Computed values

HSE06@PBE gives a sheet of Al2SeS (remark: doubtful) a conduction band minimum below the vacuum level of 3.75 eV.
GGA-PBEsol predicts that the (001) surface of HfO2 (Pbca) (10.2 Å film) has a conduction band minimum below the vacuum level of 3.61 eV. In the lab, HfO2 (phase not stated) shows an electron affinity of 2.5 eV.
PBE+D3(BJ) gives a (0001) film of Si3N4 (about 7 Å thick) a conduction band minimum below the vacuum level of 3.85 eV.
AM05 predicts that ordered AlP0.25As0.5Sb0.25 (11-20) (R3m) (4.1 Å thick) has a conduction band minimum below the vacuum level of 3.48 eV.
PBEsol+D3(BJ) predicts that a sheet of rhombohedral Bi2Te3 (R-3m) (1 layer) has a conduction band minimum below the vacuum level of 4.51 eV. In the lab, Bi2Te3 (R-3m) shows an electron affinity of 5.2 eV.
GGA-PBE gives ordered AlP0.5As0.25Sb0.25 (0 1 0) (Cm) (10.1 Å thick) a conduction band minimum below the vacuum level of 4.52 eV.
LDA gives Al6As4PSb (0 1 0) (Cm) (6.1 Å thick) a conduction band minimum below the vacuum level of 5.16 eV.
GGA-PBE gives substitutional P in a sheet of C (P doping level: 3.12%) a conduction band minimum below the vacuum level of 4.19 eV.
HSE06@PBE predicts that an ultrathin sheet of ordered GaTe0.5Se0.5 (P63mc) (1 monolayer) (remark: doubtful) has a conduction band minimum below the vacuum level of 3.48 eV.
LDA gives Al2BInP4 (11-20) (P3m1) (7.5 Å thick) a conduction band minimum below the vacuum level of 4.13 eV.
GGA-PBEsol gives an ultrathin sheet of As2Bi3Ge3SbSe12 (remark: doubtful) a conduction band minimum below the vacuum level of 4.86 eV.
GGA-PBEsol predicts that GaP (1 1 0) (3.8 Å thick) has a conduction band minimum below the vacuum level of 3.82 eV. Experimentally, it has an electron affinity of 3.45 eV (single crystal, (110) face, cleaved surface, approximate preliminary value, photoemission).
GGA-PBEsol gives ordered InP0.5As0.5 (11-20) (R3m) (10.6 Å thick) a conduction band minimum below the vacuum level of 4.16 eV.
HSE06@PBE predicts that WZ AsGa (10-10) (6.9 Å thick) has a conduction band minimum below the vacuum level of 3.53 eV. Measurements on AsGa (F-43m) find an electron affinity of 4.07 eV (300 K).
PBE0@PBE predicts that an ultrathin sheet of ordered Sn0.5Ge0.5S2 (P2/m) (thickness of 2 layers) has a conduction band minimum below the vacuum level of 5.06 eV.
GGA-PBE gives Li3Sb (1 1 0) (Fm-3m) (4.6 Å thick) a conduction band minimum below the vacuum level of 2.88 eV. Experiment gives Li3Sb (hexagonal, P63/mmc) an electron affinity of 2.9 eV (n-type photocathode).
HSE06@PBE predicts that wurtzite SeZn (10-10) (P63mc) (6.9 Å thick) has a conduction band minimum below the vacuum level of 3.48 eV. When SeZn (F-43m) is measured, the electron affinity is 4.06 eV.
r²SCAN predicts that the (001) surface of Li2TiF6 (P42/mnm) (9.1 Å film) has a conduction band minimum below the vacuum level of 3.67 eV.
vdW-DF2 gives a sheet of 2H-WTe2 (P63/mmc) (3 layers) a conduction band minimum below the vacuum level of 3.92 eV.
r²SCAN predicts that an ultrathin sheet of MoS2 has a conduction band minimum below the vacuum level of 4.35 eV.
PBEsol+D3 predicts that zinc-blende HgSe (1 1 0) (F-43m) (8.7 Å thick) has a conduction band minimum below the vacuum level of 4.57 eV.
PBE+D3(BJ) predicts that a (11-20) film of SrCd2Sb2 (about 9 Å thick) has a conduction band minimum below the vacuum level of 3.30 eV.
PBE+D4 gives AgKS4Sb2 (1 0 0) (C2) (13.6 Å thick) a conduction band minimum below the vacuum level of 3.43 eV.
HSE predicts that Al3As3BiGa (11-20) (R3m) (10.3 Å thick) has a conduction band minimum below the vacuum level of 4.10 eV.